DFT results

With DFT-r2SCAN, we obtain for orthorhombic La2Ag3 in No. 43 an abs. cross section per particle volume (small sphere in water, 400–700 nm) of 27 μm²/μm³ and an abs. cross section per particle volume (small sphere in water, 700–1350 nm) of 4.6 μm²/μm³.

With DFT-r2SCAN, we obtain for hexagonal TiTaGaC in No. 186 an abs. cross section per particle volume (small sphere in water, 400–700 nm) of 12 μm²/μm³ and an abs. cross section per particle volume (small sphere in water, 700–1350 nm) of 5.0 μm²/μm³.

With DFT-r2SCAN, we obtain for monoclinic La2Ge2Si in No. 12 an abs. cross section per particle volume (small sphere in water, 400–700 nm) of 15 μm²/μm³ and an abs. cross section per particle volume (small sphere in water, 700–1350 nm) of 5.3 μm²/μm³.

Calculations on hexagonal Y3Mg3Ir2Ag in No. 189 with DFT-r2SCAN yield an abs. cross section per particle volume (small sphere in water, 400–700 nm) of 17 μm²/μm³ and an abs. cross section per particle volume (small sphere in water, 700–1350 nm) of 5.2 μm²/μm³.

Calculations on tetragonal LaCu2 in No. 141 with DFT-r2SCAN yield an abs. cross section per particle volume (small sphere in water, 400–700 nm) of 26 μm²/μm³ and an abs. cross section per particle volume (small sphere in water, 700–1350 nm) of 4.1 μm²/μm³.

Calculations on SrFeF6 in R-3m with r2SCAN+U yield an abs. cross section per particle volume (small sphere in water, 400–700 nm) of 7.3 μm²/μm³ and an abs. cross section per particle volume (small sphere in water, 700–1350 nm) of 8.4 μm²/μm³.

Calculations on cubic ScPtCu4 in No. 216 with DFT-r2SCAN yield an abs. cross section per particle volume (small sphere in water, 400–700 nm) of 15 μm²/μm³ and an abs. cross section per particle volume (small sphere in water, 700–1350 nm) of 7.6 μm²/μm³.

Calculations on trigonal Y3HfAl8 in No. 156 with DFT-r2SCAN yield an abs. cross section per particle volume (small sphere in water, 400–700 nm) of 11 μm²/μm³ and an abs. cross section per particle volume (small sphere in water, 700–1350 nm) of 4.6 μm²/μm³.

With DFT-r2SCAN, we obtain for orthorhombic Zr3SnP in No. 63 an abs. cross section per particle volume (small sphere in water, 400–700 nm) of 15 μm²/μm³ and an abs. cross section per particle volume (small sphere in water, 700–1350 nm) of 5.5 μm²/μm³.

With r2SCAN+rVV10, we obtain for BaSrPd2As2 in P-3m1 an abs. cross section per particle volume (small sphere in water, 400–700 nm) of 32 μm²/μm³ and an abs. cross section per particle volume (small sphere in water, 700–1350 nm) of 6.2 μm²/μm³.

With DFT-r2SCAN, we obtain for monoclinic La2PdGa2 in No. 12 an abs. cross section per particle volume (small sphere in water, 400–700 nm) of 23 μm²/μm³ and an abs. cross section per particle volume (small sphere in water, 700–1350 nm) of 5.9 μm²/μm³.

With DFT-r2SCAN, we obtain for tetragonal BaPd2In2 in No. 129 an abs. cross section per particle volume (small sphere in water, 400–700 nm) of 34 μm²/μm³ and an abs. cross section per particle volume (small sphere in water, 700–1350 nm) of 4.6 μm²/μm³.

With DFT-r2SCAN, we obtain for BaSrMg10 in Pmmm an abs. cross section per particle volume (small sphere in water, 400–700 nm) of 16 μm²/μm³ and an abs. cross section per particle volume (small sphere in water, 700–1350 nm) of 3.8 μm²/μm³.

With DFT-r2SCAN, we obtain for Sr2Ag4Zn3Ga in P-4m2 an abs. cross section per particle volume (small sphere in water, 400–700 nm) of 21 μm²/μm³ and an abs. cross section per particle volume (small sphere in water, 700–1350 nm) of 3.0 μm²/μm³.

Calculations on Pd4CuSb in Cmmm with DFT-r2SCAN yield an abs. cross section per particle volume (small sphere in water, 400–700 nm) of 24 μm²/μm³ and an abs. cross section per particle volume (small sphere in water, 700–1350 nm) of 5.5 μm²/μm³.

With DFT-r2SCAN, we obtain for orthorhombic Pd2CuIn in No. 59 an abs. cross section per particle volume (small sphere in water, 400–700 nm) of 27 μm²/μm³ and an abs. cross section per particle volume (small sphere in water, 700–1350 nm) of 5.1 μm²/μm³.

With DFT-r2SCAN, we obtain for hexagonal SrAg4Al6 in No. 187 an abs. cross section per particle volume (small sphere in water, 400–700 nm) of 13 μm²/μm³ and an abs. cross section per particle volume (small sphere in water, 700–1350 nm) of 3.5 μm²/μm³.

With DFT-r2SCAN, we obtain for tetragonal MnNi2Ir in No. 119 an abs. cross section per particle volume (small sphere in water, 400–700 nm) of 9.5 μm²/μm³ and an abs. cross section per particle volume (small sphere in water, 700–1350 nm) of 3.5 μm²/μm³.

Calculations on tetragonal La2NiPt4Ga3 in No. 115 with DFT-r2SCAN yield an abs. cross section per particle volume (small sphere in water, 400–700 nm) of 22 μm²/μm³ and an abs. cross section per particle volume (small sphere in water, 700–1350 nm) of 4.7 μm²/μm³.

With DFT-r2SCAN, we obtain for cubic BaSrMgAg in No. 216 an abs. cross section per particle volume (small sphere in water, 400–700 nm) of 28 μm²/μm³ and an abs. cross section per particle volume (small sphere in water, 700–1350 nm) of 15 μm²/μm³.

With r2SCAN+rVV10, we obtain for monoclinic PdInTe4 in No. 12 an abs. cross section per particle volume (small sphere in water, 400–700 nm) of 17 μm²/μm³ and an abs. cross section per particle volume (small sphere in water, 700–1350 nm) of 3.8 μm²/μm³.

With DFT-r2SCAN, we obtain for tetragonal Rh2AuGa in No. 123 an abs. cross section per particle volume (small sphere in water, 400–700 nm) of 16 μm²/μm³ and an abs. cross section per particle volume (small sphere in water, 700–1350 nm) of 5.5 μm²/μm³.

With DFT-r2SCAN, we obtain for tetragonal Ta2Nb3In in No. 123 an abs. cross section per particle volume (small sphere in water, 400–700 nm) of 14 μm²/μm³ and an abs. cross section per particle volume (small sphere in water, 700–1350 nm) of 4.1 μm²/μm³.

With DFT-r2SCAN, we obtain for tetragonal Hf4AuIn in No. 123 an abs. cross section per particle volume (small sphere in water, 400–700 nm) of 12 μm²/μm³ and an abs. cross section per particle volume (small sphere in water, 700–1350 nm) of 4.6 μm²/μm³.

With r2SCAN+rVV10, we obtain for monoclinic TaNiSe3 in No. 11 an abs. cross section per particle volume (small sphere in water, 400–700 nm) of 16 μm²/μm³ and an abs. cross section per particle volume (small sphere in water, 700–1350 nm) of 7.3 μm²/μm³.

Calculations on monoclinic Ba2Pt2In3 in No. 12 with DFT-r2SCAN yield an abs. cross section per particle volume (small sphere in water, 400–700 nm) of 21 μm²/μm³ and an abs. cross section per particle volume (small sphere in water, 700–1350 nm) of 6.3 μm²/μm³.

With DFT-r2SCAN, we obtain for orthorhombic NbW2B4 in No. 71 an abs. cross section per particle volume (small sphere in water, 400–700 nm) of 15 μm²/μm³ and an abs. cross section per particle volume (small sphere in water, 700–1350 nm) of 2.9 μm²/μm³.

With DFT-r2SCAN, we obtain for trigonal MnRhAs2 in No. 164 an abs. cross section per particle volume (small sphere in water, 400–700 nm) of 17 μm²/μm³ and an abs. cross section per particle volume (small sphere in water, 700–1350 nm) of 6.2 μm²/μm³.

With DFT-r2SCAN, we obtain for monoclinic Y4GaSe2S in No. 10 an abs. cross section per particle volume (small sphere in water, 400–700 nm) of 24 μm²/μm³ and an abs. cross section per particle volume (small sphere in water, 700–1350 nm) of 11 μm²/μm³.

With DFT-r2SCAN, we obtain for orthorhombic MgCoGa3 in No. 62 an abs. cross section per particle volume (small sphere in water, 400–700 nm) of 12 μm²/μm³ and an abs. cross section per particle volume (small sphere in water, 700–1350 nm) of 4.5 μm²/μm³.

With r2SCAN+rVV10, we obtain for monoclinic La6IrPt2Br3 in No. 12 an abs. cross section per particle volume (small sphere in water, 400–700 nm) of 18 μm²/μm³ and an abs. cross section per particle volume (small sphere in water, 700–1350 nm) of 9.4 μm²/μm³.

With DFT-r2SCAN, we obtain for hexagonal YbCuSi in No. 194 an abs. cross section per particle volume (small sphere in water, 400–700 nm) of 40 μm²/μm³ and an abs. cross section per particle volume (small sphere in water, 700–1350 nm) of 3.7 μm²/μm³.